DFT results

* interstitial Cl near the interface of HfO2/SiO2 on Si(001) (model 2), 1.7 Å into the amorphous SiO2 from interface 4, the lower (001) face of Si against SiO2, bonded to 1 Si at charge +1, bonded to 1 Hf + 1 Si at charge -1: HISS (remark: one site in one model; its rebonding leaves an atom further out short of a bond; not converged with the cell's size; the same calculation in HSE06 missed its lab check) ε(+1/0) − E_VBM, Si 0.33 eV
* interstitial H near the interface of Hf0.5Zr0.5O2/SiO2 on Si(001), 2.3 Å into the amorphous Hf0.5Zr0.5O2 from interface 2, the first interface of SiO2 with Hf0.5Zr0.5O2, bonded to 1 O at charge +1, bonded to 2 Hf at charge -1: HISS (remark: one site in one model; one charge is only metastable; the glass itself may hold the carrier; includes a wider rearrangement of the stack; the H stays a proton, with its electrons on the stack's own atoms; not converged with the cell's size; the same calculation in HSE06 missed its lab check) ε(+1/0) − E_VBM, Si 2.03 eV
* S on Si's site with added H near the interface of Si3N4 on Si(001), 3.3 Å into the Si from interface 1: HISS (remark: one site in one model; includes a wider rearrangement of the stack; the same calculation in HSE06 missed its lab check) ε(+1/0) − E_VBM, Si 0.78 eV, ε(0/-1) − E_VBM, Si 1.25 eV
* an N vacancy near the interface of Si2N2O on Si(001), 1.4 Å into the amorphous Si2N2O from interface 1, at a site bonded to 3 Si: TASK (remark: one site in one model; one charge is only metastable; the same calculation in HSE06 missed its lab check) ε(+1/0) − E_VBM, Si 1.51 eV
* Pt on Si's site near the interface of SiO2 on Si(001) (model 3), at a depth of 3.4 Å in the Si from interface 1: r²SCAN (remark: one site in one model; one charge is only metastable) ε(+1/0) − E_VBM, Si -0.18 eV, ε(-1/-2) − E_VBM, Si 1.04 eV
* oxygen vacancy near the HfO₂/Si(001) interface, 2.7 Å inside the amorphous HfO₂ layer from interface 1, the top (001) Si face: HISS (remark: one site in one model; one charge is only metastable; the same calculation in HSE06 missed its lab check) ε(+1/0) − E_VBM, Si 1.54 eV
* Pt on Si's site with added H near the interface of Si4O5N2 on Si(001), 3.4 Å into the Si from interface 1: HSE06 (remark: one site in one model; one charge is only metastable; not checked against measurements) ε(-1/-2) − E_VBM, Si 1.34 eV